Computed values

Pd2PtSe6 in R-3 by DFT-LDA (remark: doubtful: it includes the strain energy of another functional's geometry) → energy of mixing from PdSe2 and PtSe2 in the P-3m1 structure 0.592 meV/atom
rhombohedral Pt2PdSe6 in R-3, no. 148 by DFT (r2SCAN) (remark: doubtful: it includes the strain energy of another functional's geometry) → energy of mixing from PdSe2 and PtSe2 in the P-3m1 structure 6.889 meV/atom